crystal; space group; case; functional; remark; result
4-layer stack of GaS in AbbA BccB CaaC AbbA stacking; -; stacking order: bottom → top, anions: uppercase; rev-vdW-DF2 with spin-orbit coupling; not checked against measurements; "E_VBM − E_vac (top-side vacuum, k at 0.10 of Γ→K) -5.939 eV; VBM weight on layer 1 from the bottom 12 %; VBM weight on layer 2 from the bottom 35 %; VBM weight on layer 3 from the bottom 38 %; VBM weight on layer 4 from the bottom 15 %; conduction band minimum at Γ relative to the top vacuum level -4.197 eV"
aqueous reaction between the HF₂⁻ anion and SiH(SiH₃)₂-H (a cluster analogue of silicon) that breaks the Si–H bond; -; 1 M etchant, 4 more waters treated explicitly, associative channel; PBE0-D3(BJ)/SMD//B3LYP-D4; this method missed its lab check; "G(reactant complex) − G(separated reactants) at 25 °C 30.5 kJ mol⁻¹; Gibbs free energy of the first transition state (Si-F bond formation) relative to the separated reactants at 25 °C 73.3 kJ mol⁻¹; ΔGIM relative to the sum of the isolated reactants (adduct intermediate, T = 25 °C) 67.5 kJ mol⁻¹; Gibbs free energy of TS2 (Si–H bond cleavage with H transfer) relative to the separated reactants at 25 °C 77.5 kJ mol⁻¹; product-complex free energy at 25 °C, referenced to the free reactants -18.9 kJ mol⁻¹"
α-cristobalite SiO₂ cut along the (101) plane and hydroxylated to 4.9 Q³ Si–OH groups per nm²; -; "etch step (*O)SiF3 + HBr(g) → *OH + SiBrF3(g) (HBr breaking the last Si-O back bond; once the site has reacted with 2 HF), computational cell spanning 1.63 nm² in the surface plane"; rev-vdW-DF2//r2SCAN+rVV10; "r2SCAN+rVV10 missed its lab check on barriers; a higher saddle may lie on the way; the saddle covers only a later part of the step"; "activation energy Ea referenced to the path's starting point 1.30 eV; barrier height relative to the separated reactants 0.92 eV; overall energy barrier (largest increase from any state to a subsequent one, including desorption) 1.30 eV"
indium gallium oxide (amorphous, 1 In per 1 Ga); -; "14 O atoms (those within 4 Å of the defect) at an O vacancy holding one H (charge -1; as H on metal; the missing O was bonded to 3 In and 1 Ga; nearest metals In at 2.0 Å, Ga at 2.1 Å, In at 2.2 Å, In at 2.4 Å and Ga at 3.2 Å)"; r²SCAN; "not checked against measurements; a learned potential made the glass; it may ionize in a larger cell; metals trap two of the electrons, and in HSE06 such forms are almost never as stable as charge +1; without the cell's charged background, about 0.2 eV higher per unit of positive charge"; mean initial-state O 1s core-level shift (CLS) in binding energy vs. the same atoms without the defect -0.10 eV
Cl substituting for Sc at the Σ11 (113)[1-10] symmetric tilt grain boundary in L12 Al3Sc; -; one solute atom per 1.11 nm²; r²SCAN; not checked against measurements; energy change on moving the solute from a substitutional site in bulk Al₃Sc to the most stable segregation site -1.71 eV
pseudomorphic Ni on bare θ-TaN(0001), ending in Ta; -; 1 monolayer; r2SCAN+rVV10; the slab's magnetism may be an artefact; "work function (WF) 3.80 eV; d_min(first layer–Ta_sub) 2.52 Å; Bader partial charge per atom in the first layer -0.47 e; magnitude of the topmost atomic layer's Hirshfeld magnetic moment per atom (spin only) 0.00 μ_B; εd − EF (top layer) -1.35 eV"
orthorhombic (Pca2_1) Hf₀.₅Zr₀.₅O₂(001) ferroelectric capacitor with Mo(110) electrodes at zero bias; -; 8 cation planes thick, ordered alloy, bcc Mo strained to fit the film, abrupt single-domain model, polarization counted from cubic fluorite, with Ti in place of all the outermost cations at its top interface, at the bottom electrode; RPBE on r2SCAN+rVV10 geometries; "the same calculation in r2SCAN+rVV10 missed its lab check; includes any change in the interface's bonding"; Φn(P away from electrode) − Φn(P toward electrode) 0.24 eV
a shorted capacitor of wurtzite ZnO (0001) between Pt(111) electrodes; -; 8 cation planes thick, fcc Pt strained to fit the film, abrupt single-domain model; r2SCAN+rVV10; "not checked against measurements; carriers spilled into the film in r2SCAN+rVV10, so barriers and fields reflect a pinned band edge, not the interface"; Pz(film center)/Pz(bulk) 102 %
clean ruthenium (0001) surface; -; "reaction HfCl4 → HfCl3* + Cl* at a full inhibitor layer of pivalic acid (bound by tBuCOOH → C5H9O2* + ½ H2; 3.8 per nm²), less one molecule per cell,, supercell area 1.57 nm², p_gas = 10 Pa"; transition-state theory on optB88-vdW//r2SCAN+rVV10; "not checked against measurements; from a constrained structure, not a true saddle; the inhibitors move aside, over an unknown barrier; the rate leaves out the wait in a deeper state, so may be far too fast; the top may be a constrained point on the way into the layer; with estimated vibrations"; log10 of the rate constant from the adsorbed state in s⁻¹ at 250 °C 5.5
a shorted capacitor of wurtzite Al0.67Sc0.33N (0001) between Ti-ended TiN(111) electrodes; -; 16 cation planes thick, ordered alloy with zigzag chains of the rarer cation, rock-salt TiN strained to fit the film, abrupt single-domain model, at the interface that the polarization points away from; r2SCAN+rVV10; "not checked against measurements; the electrode is strained by up to 5.6%"; "d_int (last cation plane of the film to first plane of the electrode) 2.46 Å; corrugation of the electrode plane nearest the film 0.09 Å; Bader charge summed over the near half of the electrode, per interface area 5.86 e/nm²; mean Bader charge on the outermost nitrogen atoms of the film -2.18 e; maximum protrusion of film nitrogen beyond the film's outermost cations 0.85 Å"
clean InAs(111)B-2×2; -; reaction H2S(g) → SH* + H* (dissociative adsorption) at two atoms of one trimer (bare As and bare As), 1.92 nm² cell; RPBE//r2SCAN+rVV10; "r2SCAN+rVV10 missed its lab check on barriers; other bonds change too"; reverse activation barrier Ea(rev) 0.21 eV
diamond (carbon); -; B_C–V_C, charge -1, spin 1, about C3v symmetry, nucleus: C with 4 C at 1.54 to 1.55 Å, 2.45 Å from the atom with the most spin, mean of 6 alike; HSE; -; "smallest-magnitude principal value of the ¹³C hyperfine tensor 12.1 MHz; ¹³C hyperfine tensor eigenvalue with the second-largest absolute value 12.2 MHz; ¹³C hyperfine principal value Azz (largest in magnitude) 18.2 MHz; core-polarization contribution to the ¹³C isotropic hyperfine coupling constant -1.84 MHz"
BeSe (beryllium selenide); F4̄3m; twin lamella with a thickness of 3d (d = interplanar spacing) on (111), both boundaries taken together; HSE06 on r2SCAN geometries; -; fault-induced potential step ΔV (electron potential energy), crossing towards the cation face -0.009 eV
an isolated pair of neutral Be and La atoms; -; lowest electronic state found, positive if the La end is positive; scalar-relativistic r2SCAN; -; "dipole moment at R = 1.5 Å 5.39 D; dipole moment at R = 1.6 Å 5.56 D; dipole moment at R = 1.8 Å 3.74 D; dipole moment at R = 2 Å 5.58 D; dipole moment at R = 2.2 Å 4.41 D; dipole moment at R = 2.4 Å 3.09 D"
Co(CO)₂/CoSi₂(111) (Si-terminated); -; -; optB88-vdW//rev-vdW-DF2; the same calculation in rev-vdW-DF2 missed its lab check; E_form using solid Co and CH₄, H₂O and H₂ gases as references 2.06 eV
thermal AB-cycle ALD of NiSi₂ (A = Ni(CH₂CHCH₂)₂, B = Si₃H₈) on Si-terminated NiSi₂(111); -; doses: 10 Pa for 2 s then 100 Pa for 10 s, with 5 s purges; a mean-field microkinetic model on optB88-vdW//rev-vdW-DF2 (worse than guessing on published processes); "this model missed its lab check; growth from the precursor alone may be false; the model has no sink for the precursor's carbon, so any that stays limits growth; saturation is unsure, as dense layers rebuild the surface; unlimited, CVD-like growth from an endless supply of gas, with solid C favoured"; "net Ni GPC at 400 °C 62 atoms/nm²; net Si GPC at 400 °C 120 atoms/nm²"